Calculated properties

Crystal  Space group  Theory  Result
ZrAgCd  P63/mmc  r2SCAN  shear modulus 39 GPa; Young's modulus 105 GPa
Ba2NiWO6  Fm-3m  r2SCAN+rVV10  formation energy -2.69 eV/atom